First-principles data

At the r²SCAN level, Ca3EuTi4O12 in Pm shows a first-neighbor distance r(Ti–O) of 1.94 Å, a first-neighbor distance r(Ca–O) of 2.35 Å and a first-neighbor distance r(Eu–O) of 2.42 Å.
According to r²SCAN, intermetallic Nb2V3W6 in C2/m has a first-neighbor distance r(V–W) of 2.66 Å, a closest W–W contact distance of 2.66 Å and a first-neighbor distance r(Nb–V) of 2.73 Å.
According to r²SCAN, ScHfCo2 in P4/mmm has a first-neighbor distance r(Hf–Co) of 2.73 Å and a first-neighbor distance r(Sc–Co) of 2.73 Å.
At the r²SCAN+rVV10 level, the barium thorium telluride BaThTe4 in C2/m shows a closest Te–Te contact distance of 2.78 Å, a first-neighbor distance r(Th–Te) of 3.19 Å and a first-neighbor distance r(Ba–Te) of 3.51 Å.
According to r²SCAN, the actinium rhodium fluoride AcRhF7 in P21 has a first-neighbor distance r(Rh–F) of 1.89 Å and a first-neighbor distance r(Ac–F) of 2.47 Å.
At the r²SCAN level, intermetallic Ca2InGa2 in Cmmm shows a closest Ga–Ga contact distance of 2.53 Å, a first-neighbor distance r(In–Ga) of 3.08 Å and a first-neighbor distance r(Ca–Ga) of 3.13 Å.
According to r²SCAN, ordered Hf0.5Zr0.5PdCuIn in P-4m2 has a first-neighbor distance r(Cu–In) of 2.79 Å, a first-neighbor distance r(Hf–Cu) of 2.79 Å, a first-neighbor distance r(Hf–Pd) of 2.79 Å, a first-neighbor distance r(Pd–In) of 2.79 Å and a first-neighbor distance r(Zr–Pd) of 2.82 Å.
At the r²SCAN level, intermetallic BaSr4In2 in R-3m shows a first-neighbor distance r(Sr–In) of 3.46 Å and a first-neighbor distance r(Ba–Sr) of 3.83 Å.